Compound; Symmetry; Case; Functional; Result
Ti4In2SiO; P-3m1; -; MACE-MPA-0 (machine-learned potential); elastic constant C44 66.07 GPa
Au3Cu3Sn2; P-6m2; +2% biaxial strain in the (0001) plane; r²SCAN+SOC; density of states within about 0.2 eV of the Fermi energy 0.270 states/eV per atom
Ca2HfMnBi4; P-4m2; (001) in-plane biaxial strain of -0.75%; SevenNet-0 (machine-learned potential); "strain energy Es 0.654 meV atom⁻¹; average in-plane stress (σxx + σyy)/2 (tensile > 0) -0.488 GPa"
Pb2ZnSeTe2; P3m1; at 3 GPa; revTPSS; theoretical bandgap energy 0.00 eV